Simulation summary

AgIn (P4/mmm), +0.5% biaxial strain in the (100) plane; PBEsol; lowest zone-center optical phonon frequency (negative if imaginary) 75.65 cm⁻¹
La3ScO6 (R3, no. 146); MACE-MPA-0 (machine-learned potential); lowest zone-center optical phonon frequency (negative if imaginary) 92.74 cm⁻¹
HfZrSi2O8 (I-4m2); LDA (remark: doubtful: it includes the strain energy of another functional's geometry); heat of formation -3.59 eV per atom
WAg (Cmmm), at 5 GPa; EAM (force field); volume per atom 16.6 A^3/atom